Computed values

Formula, Space group, Method, Remark, Enthalpy of formation [eV atom⁻¹], measured
PbAlMn, "I4mm, #107", DFT (PBEsol), -, 0.30, -
CaGeF6, R-3m, DFT-LDA, doubtful: it includes the strain energy of another functional's geometry, -3.21, -
Pt₆Rh₄NdLa, "Immm, #71", DFT (r2SCAN), -, -0.63, -
Ga₃Ni₃Ir₃Mg₂Li, "Imm2, #44", DFT (PBEsol), -, -0.37, -
Tl₃AsO₄, "P6₃, #173", DFT (PBEsol), -, -1.06, -
AlZnSrBa, "R3m, #160", DFT-LDA, -, -0.13, -
ordered ZnSn₀.₅Ge₀.₅Sb₂, "I4̄, #82", DFT (PBEsol), -, 0.01, -
Sn₃InAu₂, "P4̄m2, #115", DFT-LDA, -, -0.12, -
Ag2Sb, Fm-3m, SevenNet-l3i5 (machine-learned potential), -, 0.11, -
CuHg₃, "I4/mmm, #139", DFT (r2SCAN), -, 0.26, -
In₃Ir₂Zr₃, "P6̄2m, #189", DFT (PBEsol), -, -0.65, -
La2ScAu, P4mm, DFT (PBEsol), -, -0.37, -
Zr4BN3, Pm-3m, PET-OMAD-S (machine-learned potential), -, -1.65, -
PtTi₂S₄Se₂, "C2/m, #12", r2SCAN+D3(BJ), -, -1.13, -
ZrSe₂Br₂, "C2/m, #12", rVV10, -, -1.26, -
AlCsC₂S₆, "R3̄, #148", DFT (PBEsol), -, -0.29, -
Zn3CdSSe2Te, Pm, PET-OMat-S+D3(BJ) (machine-learned potential), -, -0.56, -
InAg₅Sr, "I4̄m2, #119", hybrid DFT (HSE06), doubtful: it includes the strain energy of another functional's geometry, -0.20, -
AlCu₂Sr, "R3̄m, #166", vdW-DF2, -, -0.38, -
Sn₂Cu₂ScCa, "P3̄m1, #164", DFT (PBEsol), -, -0.53, -
Ta₃HfP₂, "I4mm, #107", DFT (PBEsol), -, -0.73, -
ordered CdS₀.₇₅Te₀.₂₅, "Pm, #6", DFT (r2SCAN), -, -0.73, -
MnW₂Se₄Te₂, "P3m1, #156", optB88-vdW, not the ground state, -0.35, -
fluorite-type SiO₂, "Fm3̄m, #225", PBEsol+D3, -, -1.86, "SiO2 (phase not stated): formation enthalpy = -911 kJ/mol (298 K, crystalline)"